First-principles data

WCrB2 in I41md, (110) surface, 4.3 Å film / r2SCAN / workfunction: 4.84 eV
Sn4AuPt2, (0001)-oriented slab, approximately 9 Å thick, indexed in the ordered unit cell, with Al on the outermost Sn sites / PBEsol / workfunction: 4.57 eV
AlGaCa6, (100)-oriented slab, film thickness ca. 13 Å, Miller indices {110} referred to the underlying tetragonal lattice / PBEsol / workfunction: 3.00 eV
MnCoPtAl in F-43m, (110) surface, 4.2 Å film / PBEsol / workfunction: 4.70 eV
La2AgCu, (110) film, about 8 Å thick, with Mg for the outermost Ag / r2SCAN / workfunction: 3.22 eV
CaNiCN, (100) film, about 9 Å thick (on the ordered crystal's own axes), with Sr for the outermost Ca / PBEsol / workfunction: 2.63 eV
NbMo5 in C2/m, (010) surface, 8.9 Å film / HSE06 / workfunction: 4.60 eV
monoclinic AgMgF4(0 0 1) in #14, film thickness 8.1 Å / r2SCAN+SOC / workfunction: 7.07 eV
trigonal Zr4CN3(11-20) in #164, film thickness 4.8 Å / HSE06 / workfunction: 3.41 eV
monoclinic Ni7Zr2(0 0 1) in #12, film thickness 17.9 Å / BEEF-vdW / workfunction: 4.97 eV
NiPt2Fe, (100)-oriented slab, thickness ≈ 9 Å / HLE17 / workfunction: 5.47 eV
orthorhombic SnAu(0 0 1) in #62, film thickness 8.3 Å / HSEsol / workfunction: 4.52 eV
Nb2WMo4 in Fmm2, (100) surface, 4.7 Å film / HSE06 / workfunction: 3.81 eV
rhombohedral Nb2CSb(11-20) in #166, film thickness 8.2 Å / r2SCAN+SOC / workfunction: 4.06 eV
Ni2Co, (001)-oriented slab, ≈12-Å-thick layer, film plane {111} in the underlying cubic frame, outermost Ni exchanged for Cu / PBEsol / workfunction: 5.09 eV
rhombohedral RhLa2(11-20) in #166, film thickness 6.4 Å / r2SCAN+SOC / workfunction: 2.80 eV
AlInPt4Y2, (10-10)-oriented slab, ~8 Å thick, outermost Pt replaced by Ni / HISS / workfunction: 3.51 eV
orthorhombic Al4Ga2Ba(1 0 0) in #65, film thickness 9.0 Å / vdW-DF2 / workfunction: 3.39 eV
Fr2N2Br in C2/m, (010) surface, 7.4 Å film / PBEsol / workfunction: 1.83 eV
Zr4TaN4 in I4/m, (001) surface, 4.6 Å film / r2SCAN+SOC / workfunction: 2.82 eV
H2Cd2O3, neutral H vacancy in a sheet, 28-atom cell / r2SCAN (remark: doubtful) / workfunction: 4.80 eV
orthorhombic WTa2(0 0 1) in #63, film thickness 9.2 Å / HSE06 / workfunction: 5.02 eV
trigonal Cu6NiCo(11-20) in #156, film thickness 6.2 Å / HSE06 / workfunction: 4.20 eV
tetragonal Au4NiY5(1 1 0) in #123, film thickness 9.9 Å / HISS / workfunction: 3.33 eV